Calculated properties

compound, space group, system, theory, remark, step formation energy E_step per unit cell along the step [meV], step energy per unit length [meV/Å]
Cu (copper), "Fm-3m, no. 225", "densely packed, square-faceted A step on the (111) facet, unreconstructed, monatomic step, from vicinal (223), terrace width 10.2 Å", RPBE on rescaled PBEsol geometries, the same calculation in r2SCAN+rVV10 missed its lab check, 235, 90.3